Computed values

compound  space group  case  functional  remark  result  experimental value
GaP  -  -1% uniaxial strain along [110]  r2SCAN  -  hole mass (harmonic mean over directions) 0.247 m_e; energy relative to the unstrained cell 1.023 meV/atom; uniaxial stress, positive in tension -1.540 GPa  unstrained GaP (F-43m): hole mass 0.5 m_e (mean value)
BaCaO6Sn2  P4/mmm, tetragonal  -  r2SCAN  doubtful  hole mass (harmonic mean over directions) 1.716 m_e  -
paraelectric ISSb  -  -  r²SCAN+rVV10  doubtful  hole mass (harmonic mean over directions) 0.607 m_e  -
MgZnAsF  P3m1  -  PBE+D3(BJ)-ATM  -  hole mass (harmonic mean over directions) 0.691 m_e  -
Al3Ga2In3P8  Cm, monoclinic  -0.75% biaxial strain in the (001) plane  r2SCAN  -  hole mass (harmonic mean over directions) 0.286 m_e; energy relative to the unstrained cell 1.388 meV/atom; mean in-plane stress, positive in tension -1.296 GPa  -
AlF4Tl  I4/mcm, tetragonal  -  PBE  -  hole mass (harmonic mean over directions) 1.329 m_e  -
CuH2KO2  C2, monoclinic  at 2.5 GPa  r2SCAN  doubtful  hole mass (harmonic mean over directions) 4.235 m_e  -
O5Ta2  Cmmm, orthorhombic  -1.5% uniaxial strain along [100]  PBE  -  hole mass (harmonic mean over directions) 2.257 m_e; energy relative to the unstrained cell 2.596 meV/atom; uniaxial stress, positive in tension -3.733 GPa  -